We ran PBE on PtAuSn2 (11-20) (P-3m1, trigonal) (8.6 Å thick) and found that its surface energy σ is 0.76 J/m^2. We ran PET-OMAD-S (machine-learned potential) on ordered Mg0.5Cd0.5S (P3m1, trigonal) and found that its average volume per atom is 23.6 Å^3/atom. We ran HSE06@PBE on a nanosheet of ordered SnPtS1.5Se2.5 (Pm, monoclinic) (2-layer slab) (remark: doubtful) and found that its E_vac − E_VBM is 6.15 eV. When ordered Sc0.5In0.5N (P3m1, trigonal) is calculated with PBEsol (remark: without LO-TO splitting), the top zone-centre optical mode is 560 cm^-1. When α-quartz GeO2 is calculated with PBEsol (remark: doubtful), the ⟨dNN⟩ is 1.769 Å and the minimum distance between any two atoms is 1.769 Å. When Al2Cu (Pmmm, orthorhombic) is calculated with PBEsol, the a-axis length is 2.656 Å, the unit-cell edge length b is 3.628 Å, the cell parameter along the c axis is 8.919 Å, the density is 4.542 g/cm³, the ⟨dNN⟩ is 2.644 Å and the minimum distance between any two atoms is 2.641 Å. Experiment gives Al2Cu (θ, I4/mcm) a density of 4.36 g/cm³. When substitutional Pb on the Al site (Pb_Al) in AlSb (P3m1, trigonal) (1 in every 18 substituted) is calculated with PBEsol, the a-axis length is 4.379 Å, the cell parameter along the c axis is 7.187 Å, the average distance from the dopant site to its 4 nearest neighbors is 2.932 Å and the volumetric strain based on volume per atom is 1.771 %. We ran PBE+D3 on the (010) surface of MgCdZn2O4 (Amm2) (11.8 Å film) and found that its calculated VBM–CBM gap is 0.00 eV.